Simulation summary

At the vdW-DF3-opt2 level, LaYSc₂Pt₄ (space group P4/mmm) shows a calculated VBM–CBM gap of 0.00 eV.

According to r²SCAN, a neutral Se vacancy (site 1 of 2) in Sn5HgSe6 (space group C2/m) (36-atom cell, from the pure elements) has a defect formation enthalpy ΔH_f of 0.30 eV.

At the r²SCAN level, Sr₄ZnHg₃O₈ (space group R-3m) shows an electron band mass of 0.61 m_0.

According to HSE06, BaCaO₂(010) surface (space group Pnma) (5.5 Å film) has a nearest-neighbor distance averaged over all atoms of 2.270 Å, a distance between the top and bottom atomic planes of the slab of 4.877 Å and a min. internuclear distance of 2.152 Å.